ordered Sb₂Se₁.₅S₁.₅ (P2₁/m, no. 11) by r2SCAN+rVV10 → net spin moment 0.00 μB/atom
MgTi3O6 (R-3) by r2SCAN+DMFT at 600 K, paramagnetic → largest DMFT instantaneous local moment m_inst along the spin quantisation axis 1.37 Bohr magnetons, largest screened local moment along one axis from paramagnetic DMFT 0.59 Bohr magnetons, DMFT bandgap Eg in the PM phase 0.0 eV
LaTh₃Cr₈Si₈ (P4/mmm, no. 123) by PBEsol → net spin moment 0.00 μB/atom
Pt₃C (P2₁/m, no. 11) by r²SCAN → enthalpy of formation 0.07 eV atom⁻¹
SrSc₂IrO₆ (P2₁/c, no. 14), no spin by r²SCAN → volume 12.3 Å³/atom
BaSO₄ (102) surface (P4₂/mcm, no. 132) by r²SCAN → E_surf 0.01 J/m^2
LiNbFe₂P₂ (Pmma, no. 51) by PBEsol → volumetric mass density 6.04 g/cm³, energy relative to competing phases 95 meV atom⁻¹, DOS at EF 0.68 per eV per atom
MgAg4Bi2 (R-3m) by r2SCAN+rVV10 → enthalpy of formation 0.03 eV atom⁻¹
FeInO₃ (P6₃mc, no. 186) by r2SCAN+U → bulk modulus K 187 GPa
Cr₂IrO₆ (P4₂/mnm, no. 136), j: 0.4, double counting: following, bands: pbesol, kelvin: 600 by PBEsol+DMFT at 600 K with J = 0.4 eV → spectral weight on magnetic ions normalised to the total at the poorer edge of the DMFT energy gap, assigned 0 if there is no gap or a broad band sets it 0.00 %
Fe₇Ge (130) surface (C2/m, no. 12) by r2SCAN+rVV10 → E_vac − EF 3.97 eV
NbWFe₄ (20-21) surface (P6₃mc, no. 186) by PBEsol → E_surf 3.38 J/m^2
W3In (P4/nmm) by r²SCAN → volumetric mass density 15.01 g/cm³, energy relative to competing phases 24 meV atom⁻¹, E_coh 6.55 eV atom⁻¹, DOS at EF 0.40 per eV per atom
V₄MnNiIrSn (P4/nmm, no. 129) by r²SCAN → enthalpy of formation -0.28 eV atom⁻¹
Sr₅O₃ (I4/mmm, no. 139) by r²SCAN → volumetric mass density 4.15 g/cm³, energy relative to competing phases 143 meV atom⁻¹, E_coh 4.28 eV atom⁻¹, DOS at EF 0.09 per eV per atom
LuScMn2Si2 (P21/c) by r²SCAN → bulk modulus K 94 GPa